Calculated properties

Compound; Space group; Case; Method; Result
gold(II) fluoride; Cmce, orthorhombic; isolated sheet, layer count 1; r2SCAN+D3(BJ); "average nearest-neighbor distance ⟨dNN⟩ 2.090 Å; geometric thickness (center to center of the outermost atoms) 2.004 Å; a-axis length 3.630 Å; lattice parameter b 6.374 Å"
YAg2In; -; slab model of the (110) surface, ~10 Å thick, outermost Ag replaced by Cu; PBEsol; "average nearest-neighbor distance ⟨dNN⟩ 2.816 Å; geometric thickness (center to center of the outermost atoms) 7.585 Å; first-neighbor distance from a substitutional site to the film's host atoms 2.709 Å"
Cs2GeBr6 (1 1 0); Fm-3m, cubic; film thickness 7.5 Å; HSE06; "average nearest-neighbor distance ⟨dNN⟩ 2.753 Å; separation of the film's two opposite outermost atomic planes 7.186 Å; shortest interatomic distance d_min 2.450 Å"
NbMoPd4; Pmmm; (110) surface, 4.5 Å film; r2SCAN; "average nearest-neighbor distance ⟨dNN⟩ 2.603 Å; separation of the film's two opposite outermost atomic planes 2.385 Å; shortest interatomic distance d_min 2.275 Å"
Ir3Cu2 (0001); R-3m, rhombohedral; film thickness 10.7 Å; r2SCAN; "average nearest-neighbor distance ⟨dNN⟩ 2.596 Å; separation of the film's two opposite outermost atomic planes 8.364 Å; shortest interatomic distance d_min 2.592 Å"
In2Te (0001); P-3m1, trigonal; film thickness 5.5 Å; r2SCAN; "average nearest-neighbor distance ⟨dNN⟩ 3.163 Å; separation of the film's two opposite outermost atomic planes 3.692 Å; shortest interatomic distance d_min 3.163 Å"
NpAsTe (1 0 0); P4/nmm, tetragonal; film thickness 8.1 Å; PBEsol; "average nearest-neighbor distance ⟨dNN⟩ 2.865 Å; separation of the film's two opposite outermost atomic planes 6.709 Å; shortest interatomic distance d_min 2.692 Å"
TiRhZn; P-3m1; (11-20) surface, 8.7 Å film; r2SCAN; "average nearest-neighbor distance ⟨dNN⟩ 2.521 Å; separation of the film's two opposite outermost atomic planes 6.786 Å; shortest interatomic distance d_min 2.381 Å"
Fe3Ga2; -; (10-11) film, about 8 Å thick, with Cu for the outermost Fe; PBEsol; "average nearest-neighbor distance ⟨dNN⟩ 2.427 Å; geometric thickness (center to center of the outermost atoms) 7.530 Å; first-neighbor distance from a substitutional site to the film's host atoms 2.445 Å"
MgNiSi (1 1 0); Pnma, orthorhombic; film thickness 10.1 Å; r2SCAN; "average nearest-neighbor distance ⟨dNN⟩ 2.377 Å; separation of the film's two opposite outermost atomic planes 9.711 Å; shortest interatomic distance d_min 2.149 Å"
lanthanum orthoniobate (0 1 0); P2/c, monoclinic; film thickness 5.7 Å; HSE06; "average nearest-neighbor distance ⟨dNN⟩ 1.914 Å; separation of the film's two opposite outermost atomic planes 4.732 Å; shortest interatomic distance d_min 1.809 Å"
HfPd2Cu; P4/mmm; (110) surface, 9.4 Å film; r2SCAN; "average nearest-neighbor distance ⟨dNN⟩ 2.658 Å; separation of the film's two opposite outermost atomic planes 7.195 Å; shortest interatomic distance d_min 2.629 Å"
MgSn5Te6; C2/m; (010) surface, 13.2 Å film; r2SCAN; "average nearest-neighbor distance ⟨dNN⟩ 2.956 Å; separation of the film's two opposite outermost atomic planes 11.32 Å; shortest interatomic distance d_min 2.845 Å"
CoAlGe (1 0 0); P4/nmm, tetragonal; film thickness 11.7 Å; r2SCAN; "average nearest-neighbor distance ⟨dNN⟩ 2.375 Å; separation of the film's two opposite outermost atomic planes 10.17 Å; shortest interatomic distance d_min 2.303 Å"
TiNbWAl (1 1 0); P4mm, tetragonal; film thickness 9.2 Å; r2SCAN; "average nearest-neighbor distance ⟨dNN⟩ 2.697 Å; separation of the film's two opposite outermost atomic planes 7.238 Å; shortest interatomic distance d_min 2.631 Å"
Sc3Pd2Cu; P-3m1; (10-10) surface, 11.9 Å film; r2SCAN; "average nearest-neighbor distance ⟨dNN⟩ 2.718 Å; separation of the film's two opposite outermost atomic planes 10.59 Å; shortest interatomic distance d_min 2.606 Å"